Computed values

In2GaN3 in P-3m1 | LDA | unit-cell edge length a 3.163 angstrom | cell parameter along the c axis 7.781 angstrom | calculated density 8.410 g/cm3 | mean distance to the closest neighbouring atom 2.216 angstrom | shortest Ga nearest-neighbour distance 2.157 angstrom | d_max from Ga to its first coordination shell 2.157 angstrom
B2Ir5Sc2V in P4/mbm, tetragonal | PBE | maximum local spin moment 0.490 μ_B